Computed values

PBEsol run on (110) PtSnGe surface in #216, 8.8 Å slab finished: density of states within about 0.2 eV of the Fermi level = 0.328 states/eV per atom
BEEF-vdW run on Ti3RhZn2 in P4mm, neutral C interstitial, 24-atom cell finished: density of states within about 0.4 eV of the Fermi level = 0.864 states/eV per atom
r²SCAN run on Sn2BaO3 in #5, V_Ba× (4-fold site), 36-atom supercell, referenced to the pure elements finished: formation energy = 7.17 eV
r²SCAN run on hexagonal SnTi3, Pb_Sn, 1 of 6 replaced finished: lattice constant a = 5.898 Å, lattice constant c = 4.759 Å, mean distance from the doped site to its 12 nearest neighbours = 2.972 Å, change in volume per atom = 0.515 %
AM05 run on La2Te3MoO12 in #62, Sb_Te (6-fold site), 1 of 12 replaced (remark: doubtful: it includes the strain energy of another functional's geometry) finished: substitution energy = 0.38 eV
r²SCAN run on (110) GaCoFeTi surface in #216, 4.1 Å slab (remark: doubtful) finished: net magnetic moment = 0.42 μB/atom
r2SCAN+rVV10 run on CdMn2Br6 in C2/m, sheet, 1 layer finished: mean distance to the nearest neighbour = 2.700 Å, height between the outermost atoms = 3.136 Å, lattice constant a = 3.888 Å, lattice constant b = 20.24 Å
MACE-MPA-0 (machine-learned potential) run on ordered Ca2Cu4Si0.5Ge0.5As3 in #121 finished: formation energy = -0.48 eV/atom
HSE06 run on Ga3PtSc2YGe2 in #38, V_Ge×, simulation box of 36 atoms finished: density of states within about 0.4 eV of the Fermi level = 0.309 states/eV per atom
HSE06 run on ordered In0.375Ga0.625As in #160, V_As× (site 3 of 8), 48-atom supercell, referenced to the pure elements (remark: doubtful: it includes the strain energy of another functional's geometry) finished: formation energy = 3.70 eV
PBEsol run on PtMoHf2 in #123, V_Pt×, 32-atom supercell, referenced to the pure elements finished: formation energy = 3.06 eV
PBEsol run on (110) Ir2O2F3 surface in #15, 8.7 Å slab finished: surface energy = 1.60 J/m2
HSE06 run on (101) Ga4V2Zr surface in #139, 4.0 Å slab finished: density of states within about 0.2 eV of the Fermi level = 0.732 states/eV per atom
PBEsol run on BaIrGe in P213 finished: bulk modulus = 76 GPa
r²SCAN run on K2FrH3 in #164 finished: hole mass (harmonic mean over directions) = 0.836 m_e
r²SCAN run on RuIr2NiAl4 in P4mm, Cu substituting for Ir (14-fold site), 1 in 8 finished: lattice constant a = 2.984 Å, lattice constant c = 11.64 Å, mean distance from the doped site to its 14 nearest neighbours = 2.741 Å, change in volume per atom = -0.062 %
HSE03 run on (110) HgPb2O2Cl2 surface in #12, 7.3 Å slab finished: calculated band gap = 3.82 eV
HSE12s run on Sr2BaTeS2 in #9 finished: hole mass (harmonic mean over directions) = 0.538 m_e, shear modulus (Hill average) = 25.58 GPa, Young's modulus (Hill average) = 63.67 GPa, highest zone-centre vibration of the computed cell = 234.8 cm⁻¹, energy of mixing from BaSr2S3 and BaSr2Te3 in the C2/c structure = 49.47 meV/atom, Poisson's ratio (Hill average) = 0.245
HSE12 run on Al3Pt in #63, V_Al× (12-fold site), simulation box of 32 atoms finished: density of states within about 0.4 eV of the Fermi level = 0.236 states/eV per atom
PBEsol run on (10-10) Pt3GeBi5 surface in #157, 22.7 Å slab finished: density of states within about 0.2 eV of the Fermi level = 0.496 states/eV per atom
PET-MAD-S 1.6 (machine-learned potential) run on (100) PtTi2Si2 surface in #127, 6.2 Å slab finished: surface energy = 2.11 J/m2
r²SCAN run on chalcopyrite copper indium sulfide, Bi_In, 1 of 8 replaced finished: substitution energy = 1.77 eV
SevenNet-0 (machine-learned potential) run on Nb10Ti in #12, Ta_Nb (site 1 of 5), 1 of 30 replaced finished: substitution energy = -0.05 eV
HSE06 run on CuGa5Te8 in C2, neutral Ga vacancy (site 1 of 4), 42-atom cell, from the pure elements (remark: doubtful: it includes the strain energy of another functional's geometry) finished: formation energy = 3.10 eV